Simulation summary

- KBrCl₂ [R3̄m, no. 166]: PBEsol harmonic average of the effective mass of holes over crystal directions 1.684 m₀, arithmetic mean of the Voigt and Reuss shear moduli 3.95 GPa, Hill-averaged Young's modulus 10.80 GPa, elastic stiffness coefficient c11 19.07 GPa, elastic stiffness coefficient c12 13.67 GPa
- Ba₂InPO₆ [Fm3̄m, no. 225]: DD-r2SCANH theoretical direct gap E_g,dir 3.256 eV
- MgTi₂Pt₂ [Immm, no. 71], on the lattice of MgSc2Pt2: PBEsol+DMFT theoretical bandgap 0.0 eV
- V₃Nb [P4/mmm, no. 123]: HSE06 lowest zone-center optical phonon frequency (negative if imaginary) -34.30 1/cm
- W4Se3S3Te2 [P1]: LDA average electron effective mass 0.51 m₀
- BaSrAu₂Ga₂Sn₄ [Amm2, no. 38]: PET-OMat-S (machine-learned potential) (remark: without LO-TO splitting) top zone-centre optical mode 188 1/cm
- BaLaCu₂As₂ [P3̄m1, no. 164]: r2SCAN V/N 23 Å3/atom
- YCu [P63/mmc], on the lattice of YPt: MACE-MPA-0 (machine-learned potential) lowest zone-center optical phonon frequency (negative if imaginary) 76.67 1/cm
- ZnN₆ [C2, no. 5]: r2SCAN harmonic average of the effective mass of holes over crystal directions 1.752 m₀
- Mo2RhC [P63/mmc]: HSE06 (remark: doubtful: it includes the strain energy of another functional's geometry) ΔE_f -0.1 eV atom⁻¹
- AlLaSn [P6₃/mmc, no. 194]: HSE06 elastic stiffness coefficient c44 54.86 GPa, VRH Poisson's ratio 0.234, v_L (polycrystal) 4.534 km s⁻¹, polycrystalline transverse sound velocity 2.672 km s⁻¹, Debye temperature from elastic constants 295.8 K
- MgCd₄ZnO₆ [Pm, no. 6]: HSE06 average distance between Mg and its 4 nearest neighbours 1.994 Å, average distance between Cd and its 4 nearest neighbours 2.188 Å
- MgZnSn₂P₃Sb [P1, no. 1]: HSE06 ΔE_f -0.3 eV atom⁻¹
- BaHfV₂O₈ [P3̄m1, no. 164]: r2SCAN V/N 17 Å3/atom
- Mo₈Si₃Ge [P422, no. 89]: r2SCAN V/N 15 Å3/atom
- V₁₀CrMo [C2/m, no. 12]: r2SCAN+rVV10 density of electronic states g(E) within roughly 0.4 eV on either side of the Fermi level 1.329 states/eV per atom, E_mix (ref. V₅Cr and V₅Mo, both Cmmm) 5.801 meV per atom